largely disordered Tl in contact with a-ZrO2, with 7 O/nm² at the interface was studied in r2SCAN (remark: a learned potential made the glass), where its work function Φ of the detached electrode equals 4.399 eV.
largely disordered PbZn in contact with a-Al2O3, with 4.5 O/nm² at the interface was studied in r2SCAN (remark: a learned potential made the glass), where its work function Φ of the detached electrode equals 4.659 eV.
Within r2SCAN, Ir3W in contact with a-HfO2 (remark: a learned potential made the glass) is found to have a work function Φ of the detached electrode of 4.873 eV and a W_sep (unrelaxed) of 2.137 J m-2.
crystalline W3Ni on amorphous ZrO2 was studied in r2SCAN (remark: a learned potential made the glass), where its work function Φ of the detached electrode equals 4.698 eV and its W_sep (unrelaxed) equals 3.140 J m-2.